DFT results

cubic Ir (Fm-3m, no. 225), self-supporting film (orientation (100), thickness 1.16 nm), 6 atomic layers, with 6.7 O atoms/nm² adsorbed in an ordered layer on the top face; RPBE on rescaled r2SCAN geometries (remark: not checked against measurements); oxygen adsorption energy ΔE_ads per adatom (referenced to ½ O₂, negative if favorable, without zero-point correction) -1.62 eV
cubic cobalt silicide (CoSi₂) (Fm-3m, no. 225), self-supporting film (orientation (111), thickness 1.23 nm), 12 atomic layers, both faces Si-terminated and cut 0.77 Å above the next Co layer, with 8.2 O atoms/nm² adsorbed in an ordered layer on the top face; RPBE on rescaled r2SCAN geometries (remark: not checked against measurements); oxygen adsorption energy ΔE_ads per adatom (referenced to ½ O₂, negative if favorable, without zero-point correction) -2.22 eV
cubic titanium nitride (TiN) (Fm-3m, no. 225), self-supporting film (orientation (100), thickness 0.64 nm), 3 atomic layers, with 5.6 O atoms/nm² adsorbed in an ordered layer on the top face; RPBE on rescaled r2SCAN geometries (remark: not checked against measurements; partly reconstructed from the ideal cut); oxygen adsorption energy ΔE_ads per adatom (referenced to ½ O₂, negative if favorable, without zero-point correction) -2.44 eV
cubic NiAl intermetallic (Pm-3m, no. 221), self-supporting film (orientation (110), thickness 3.04 nm), 15 atomic layers, with 8.6 O atoms/nm² adsorbed in an ordered layer on the top face; RPBE on rescaled r2SCAN geometries (remark: not checked against measurements); oxygen adsorption energy ΔE_ads per adatom (referenced to ½ O₂, negative if favorable, without zero-point correction) -3.14 eV